At the PBE level, TiTaSi2 (P4/mmm) (in the unit cell of TiTaAl2) shows a density of states N(E) averaged over approximately EF ± 0.2 eV of 0.651 states/eV per atom.
At the r2SCAN level, HfZrN2 (P4/nmm) shows a density of states N(E) averaged over approximately EF ± 0.2 eV of 0.297 states/eV per atom.
According to PBEsol, TaMo2 (I4/mmm) (in the unit cell of WMo2) has a density of states N(E) averaged over approximately EF ± 0.2 eV of 0.423 states/eV per atom, an average Fermi velocity of 8.154 10⁵ m/s, an isotropic shear modulus μ (Hill approximation) of 129.0 GPa, an aggregate Young's modulus Y (VRH) of 338.5 GPa, a c11 of 510.8 GPa and a c12 of 194.0 GPa.
According to r2SCAN, Ge2SiC (P-4m2) (uniaxial [001] strain of -3%, laterally clamped) has a density of states N(E) averaged over approximately EF ± 0.2 eV of 0.038 states/eV per atom, an E_strain of 10.70 meV per atom and a uniaxial normal stress (compression negative) of -6.908 GPa.
According to PBEsol, In2NSb (R3m) (in the unit cell of In2NAs) has a density of states N(E) averaged over approximately EF ± 0.2 eV of 0.294 states/eV per atom, a direction-averaged Drude plasma frequency of 3.528 eV, an in-plane Drude plasma frequency of 3.939 eV, an ωp ∥ c of 2.510 eV, a ρ × λ (directional average) of 23.35 10⁻¹⁶ Ω m² and a (ρλ)_ab of 19.74 10⁻¹⁶ Ω m².
According to r2SCAN, L12 yttrium trialuminide (Pm-3m) (remark: doubtful) has a density of states N(E) averaged over approximately EF ± 0.2 eV of 0.279 states/eV per atom.
According to LDA, RuRh (P-3m1) has a density of states N(E) averaged over approximately EF ± 0.2 eV of 0.964 states/eV per atom and an average Fermi velocity of 4.767 10⁵ m/s.
According to TPSS, VNbCN (Pmm2) (in the unit cell of TaNbCN) has a density of states N(E) averaged over approximately EF ± 0.2 eV of 0.816 states/eV per atom and an average Fermi velocity of 2.347 10⁵ m/s.
At the BLYP level, NiAgAl (I4mm) (in the unit cell of NiCuAl) shows a density of states N(E) averaged over approximately EF ± 0.2 eV of 0.390 states/eV per atom and an average Fermi velocity of 7.781 10⁵ m/s.
According to PBEsol, hexagonal hafnium diboride (at 10 GPa) has a density of states N(E) averaged over approximately EF ± 0.2 eV of 0.098 states/eV per atom, an isotropic shear modulus μ (Hill approximation) of 278.6 GPa, an aggregate Young's modulus Y (VRH) of 639.6 GPa, a c11 of 686.6 GPa, a c12 of 88.42 GPa and a c13 of 161.3 GPa. Measurements on HfB2 (P6/mmm) at ambient pressure find a shear modulus of 228 GPa and a Young's modulus of 500 GPa (298 K).
At the PBE level, 3R-CaSi2 (R-3m) (+1.2% uniaxial strain along [1-100]) shows a density of states N(E) averaged over approximately EF ± 0.2 eV of 0.234 states/eV per atom, an average Fermi velocity of 4.054 10⁵ m/s, a direction-averaged Drude plasma frequency of 2.464 eV and a ρ × λ (directional average) of 39.09 10⁻¹⁶ Ω m².
According to r2SCAN, rock-salt niobium carbide (Fm-3m) has a density of states N(E) averaged over approximately EF ± 0.2 eV of 0.353 states/eV per atom, an average Fermi velocity of 8.443 10⁵ m/s, a direction-averaged Drude plasma frequency of 7.639 eV and a ρ × λ (directional average) of 7.217 10⁻¹⁶ Ω m².